Simulation summary

(100)-oriented NbPSe surface (No. 71), 5.1-Å-thick slab
functional: GGA-PBEsol
surface energy σ: 1.4 J m-2

TaSi₃C₃Sn (No. 25), neutral Sn vacancy (V_Sn), 32-atom simulation cell
functional: GGA-PBE
near-Fermi-level density of states (DOS, window half-width ≈ 0.4 eV): 0.379 states/eV per atom

LaSi2TaO8 (I-4m2)
functional: HSE
calculated minimum direct band gap: 4.788 eV

(112̄0)-oriented In₂Ga₂AlP₅ surface (No. 160), 7.9-Å-thick slab
functional: revPBE+D3(BJ)
ionization potential (IP): 5.4 eV

(112̄0)-oriented ScInN₂ surface (No. 156), 3.5-Å-thick slab
functional: GGA-PBE
ionization potential (IP): 4.5 eV

(110)-oriented CsCl-type GdCd surface (No. 221), 21.0-Å-thick slab
functional: r²SCAN
electron work function: 3.5 eV

(110)-oriented L10 iron platinum surface (No. 123), 3.8-Å-thick slab
functional: GGA-PBE
calculated bandgap energy: 0.0 eV

SnSiO₄ (No. 5)
functional: GGA-PBE
remark: without LO-TO splitting
maximum zone-center phonon frequency (no LO-TO splitting): 1088 cm⁻¹

InAlPSb (No. 156)
functional: GGA-PBEsol
C33: 114.9 GPa
C44: 21.34 GPa

GeHf₅N₈ (No. 82), neutral Hf vacancy (V_Hf) (site 1 of 2), 28-atom simulation cell
functional: GGA-PBE
net spin magnetic moment per cell: 4 Bohr magnetons
maximum local spin moment: 0.526 Bohr magnetons

In2AlGaS6 (R3)
functional: PET-MAD-S 1.6+D3(BJ) (machine-learned potential)
polycrystalline shear wave velocity: 2.743 km s⁻¹
θD^el: 339.8 K

(001)-oriented tetragonal rutile tin dioxide surface, 6.5-Å-thick slab
functional: optB86b-vdW
E_vac − E_CBM: 6.3 eV
observed: SnO2 (P42/mnm): electron affinity = 4.8 eV

(100)-oriented LiCuO₂ surface (No. 12), 7.5-Å-thick slab
functional: WC
surface energy σ: 0.5 J m-2

ZrTiSn2S8 (P3m1), P substituting for S (site 8 of 8), 4.17% P
functional: PBE+D3(BJ)
unit-cell parameter a: 3.593 angstrom
cell parameter along the c axis: 22.53 angstrom
average distance from the dopant site to its 3 nearest neighbors: 2.469 angstrom
relative variation of the volume per atom: -1.030 %

RhCuAl₄ (No. 97), neutral Al vacancy (V_Al), 24-atom cell, chemical potentials of the pure elements
functional: GGA-PBE
E_f: 1.6 eV

PbSb2O6-type SrSb2O6 (P-31m), (11-20) surface, 10.7 Å film
functional: r²SCAN
ionization potential (IP): 7.5 eV